## amorphous Ga-Zn oxide (Ga:Zn = 2:1), Ga atom (bonded to 4 O; 3.53 Å from the defect) at an O vacancy with one H 2.0 Å away (charge -1; as H on metal; the missing O was bonded to 2 Ga and 2 Zn; the metals nearest to the vacant site are Ga at 1.5 Å, Zn at 1.6 Å, Ga at 2.0 Å, Zn at 2.7 Å and Zn at 2.8 Å)
LAK on r2SCAN geometries results
remark: such values missed their lab check; a learned potential made the glass; metals trap two of the electrons
⁷¹Ga C_Q: -21.8 MHz

## non-crystalline Ga-Zn oxide of metal composition Ga:Zn = 5:1, Ga atom (bonded to 4 O at 1.81 to 1.92 Å), defect-free quenched configuration #6
LAK on r2SCAN geometries results
remark: such values missed their lab check; a learned potential made the glass
⁷¹Ga C_Q: -20.9 MHz

## non-crystalline In-Ga oxide of metal composition In:Ga = 1:5, Ga atom (bonded to 4 O; 3.04 Å from the defect) at an O vacancy (charge 0; the missing O was bonded to 1 In and 2 Ga; nearest metals Ga at 1.6 Å, Ga at 2.1 Å, In at 2.2 Å, Ga at 3.0 Å and Ga at 3.3 Å)
HSE06 on r2SCAN geometries results
remark: such values missed their lab check; a learned potential made the glass
⁷¹Ga C_Q: -16.3 MHz

## a-In–Ga–Zn–O with cation ratio In:Ga:Zn = 2:3:1, Ga atom (bonded to 4 O at 1.81 to 1.89 Å), defect-free quenched configuration #3
r2SCAN with semicore states results
remark: such values missed their lab check; a learned potential made the glass
⁷¹Ga C_Q: -17.9 MHz

## amorphous Ga-Zn oxide (Ga:Zn = 1:5), Ga atom (bonded to 4 O; 1.84 Å from the defect) at an O vacancy (charge +2; the missing O was bonded to 1 Ga and 2 Zn; nearest metals Ga at 1.8 Å, Zn at 2.1 Å, Zn at 2.5 Å, Zn at 3.2 Å and Zn at 3.6 Å)
LAK on r2SCAN geometries results
remark: such values missed their lab check; a learned potential made the glass
⁷¹Ga C_Q: 19.5 MHz

## amorphous In-Ga-Zn oxide (In:Ga:Zn = 1:4:1), Ga atom (bonded to 5 O; to 4 O without the defect; 3.66 Å from the defect) at an O vacancy holding one H (charge -1; as H on metal; the missing O was bonded to 1 In, 1 Ga and 1 Zn; nearest metals Ga at 1.7 Å, In at 2.0 Å, Zn at 2.2 Å, Ga at 3.2 Å and Ga at 3.7 Å)
LAK on r2SCAN geometries results
remark: such values missed their lab check; a learned potential made the glass; metals trap two of the electrons, and in HSE06 such forms are almost never as stable as charge +1
⁷¹Ga C_Q: -19.6 MHz

## a-In–Ga–Zn–O with cation ratio In:Ga:Zn = 1:2:1, Ga atom (bonded to 5 O; 3.52 Å from the defect) at an O vacancy holding one H (charge -1; as H on metal; the missing O was bonded to 1 In and 2 Zn; nearest metals Zn at 1.7 Å, Zn at 1.9 Å, In at 2.3 Å, Ga at 3.3 Å and Ga at 3.7 Å)
HSE06 on r2SCAN geometries results
remark: such values missed their lab check; a learned potential made the glass; metals trap two of the electrons, and in HSE06 such forms are almost never as stable as charge +1
⁷¹Ga C_Q: 11.8 MHz

## amorphous In-Ga oxide (In:Ga = 1:2), Ga atom (bonded to 4 O; 2.82 Å from the defect) at interstitial H (charge -1; as H on metal; nearest metals Ga at 1.6 Å, In at 2.5 Å, Ga at 2.7 Å, Ga at 2.8 Å and In at 3.5 Å)
DFT (r2SCAN) results
remark: such values missed their lab check; a learned potential made the glass; usually not the lowest form at this charge; includes a lasting rearrangement of the glass
⁷¹Ga C_Q: -14.4 MHz
electric-field-gradient (EFG) asymmetry η: 0.64

## non-crystalline Ga-Zn oxide of metal composition Ga:Zn = 1:1, Ga atom (bonded to 4 O; to 5 O without the defect; 2.12 Å from the defect) at an O vacancy (charge +2; the missing O was bonded to 1 Ga and 3 Zn; nearest metals Ga at 2.1 Å, Zn at 2.2 Å, Zn at 2.3 Å, Zn at 2.4 Å and Zn at 3.7 Å)
HSE06 on r2SCAN geometries results
remark: such values missed their lab check; a learned potential made the glass
⁷¹Ga C_Q: 31.6 MHz

## amorphous Ga2O3 (a-Ga2O3), Ga atom (bonded to 4 O; 1.75 Å from the defect) at an O vacancy (charge +2; the missing O was bonded to 3 Ga; nearest metals Ga at 1.8 Å, Ga at 2.1 Å, Ga at 2.4 Å, Ga at 2.8 Å and Ga at 3.3 Å)
HSE06 on r2SCAN geometries results
remark: such values missed their lab check; a learned potential made the glass; the structure isn't a minimum in HSE06; includes a lasting rearrangement of the glass
⁷¹Ga C_Q: 20.9 MHz